First-principles data

| Compound | Symmetry | System | Method | Coherence fraction κC/(κP + κC) at room temperature from r2SCAN BTE calculations with one element's mass modified [%] | Four-phonon scattering fraction for heat-carrying modes at room temperature from the Boltzmann transport equation with r2SCAN and an altered atomic mass for one element [%] | Phonon mean free path at 50% cumulative lattice thermal conductivity at room temperature (BTE, r2SCAN, one element's mass changed) [nm] | r2SCAN phonon thermal conductivity in the a direction at room temperature from Boltzmann transport theory with one element's mass artificially altered [W m-1 K-1] | Phonon thermal conductivity along the b axis at room temperature from r²SCAN Boltzmann transport calculations with the mass of one atomic species modified [W m-1 K-1] | Lattice thermal conductivity along the c axis at room temperature (BTE, r2SCAN, one element's mass modified) [W m-1 K-1] |
|---|---|---|---|---|---|---|---|---|---|
| Mg2Cd2TeSe3 | C2, No. 5 | temperature: 300, mass of: Mg, mass: 112.4 | Boltzmann equation in r2SCAN, with Mg's mass set to 112.4 | 2.00 | 16.0 | 155.1 | 5.84 | 5.82 | 5.54 |